First-principles data

- (101)-oriented alpha-cristobalite SiO2 with a silanol number of 4.9 OH/nm2 (all single silanols), reaction O-H* + Al(OiPr)3 → O-Al(OiPr)2* + iPrOH (first ligand exchange), lateral cell size 1.63 nm²: transition-state theory on HSE06-D3(BJ)//r2SCAN+rVV10 (remark: r2SCAN+rVV10 missed its lab check on barriers; the products lie above the transition state) decadic logarithm of the unimolecular rate constant (s⁻¹) for reaction of the adsorbed complex at 100 °C 11.2, decadic logarithm of the unimolecular rate constant (s⁻¹) for reaction of the adsorbed complex at 200 °C 11.4, decadic logarithm of the unimolecular rate constant (s⁻¹) for reaction of the adsorbed complex at 300 °C 11.6, decadic logarithm of the unimolecular rate constant (s⁻¹) for reaction of the adsorbed complex at 400 °C 11.7